Simulation summary

When BaN4 (I41/amd) is calculated with r2SCAN+rVV10, the ρ is 2.66 g cm⁻³, the cohesive energy is 4.59 eV/atom and the electronic density of states at the Fermi level N(E_F) is 0.517 per eV per atom. When KSc8Co6Te2 (P4/mmm) is calculated with r2SCAN, the ρ is 4.81 g cm⁻³, the energy relative to the most stable decomposition products is 2 meV/atom, the cohesive energy is 4.44 eV/atom and the electronic density of states at the Fermi level N(E_F) is 0.34 per eV per atom. We ran r2SCAN+rVV10 on SrSn3Se4 (R-3m) and found that its ρ is 5.61 g cm⁻³, its energy relative to the most stable decomposition products is 63 meV/atom and its cohesive energy is 3.76 eV/atom. We ran r2SCAN on Tl2Co2O7 (Fd-3m) and found that its ρ is 9.01 g cm⁻³, its energy relative to the most stable decomposition products is 28 meV/atom and its cohesive energy is 3.98 eV/atom.